Calculated properties

According to DFT-PBEsol, zircon-type holmium chromate (remark: doubtful) has a net magnetic moment μ of 0.50 μB/atom.

At the DFT-r2SCAN level, Ag substituting for Ge in stannite Cu2ZnGeS4 in I-42m (1 in 4) shows a cell length a of 5.314 Å, a c of 10.61 Å, a mean dopant-site bond length (CN = 4) of 2.425 Å and a ΔV/V (per-atom volumes) of 1.105 %.